Formula, Space group, Case, Method, Remark, 0 K emission peak width (FWHM) for capture of a VBM hole by the 0 charge state [eV]
monoclinic HfO2, P21/c, "Ru on Hf's site, net spin 3 μB at charge +1 and 2 μB at charge 0", r2SCAN meta-GGA, the host also self-traps holes; such values missed their lab check, 0.46